DFT results

| crystal | case | theory | remark | σp(T = 300 K) for direct multiphonon capture of a hole at a defect of charge 0 [cm²] |
|---|---|---|---|---|
| silicon (Si) | Au_Si–Se_Si center, net spin 2 μB at charge +1 and 1 μB at charge 0 | DD-r2SCAN + one-dimensional multiphonon theory with HSE06 coupling | the spin is unsure; from an extrapolated curve; such values missed their lab check badly, and real capture can be far faster | 3.7e-17 |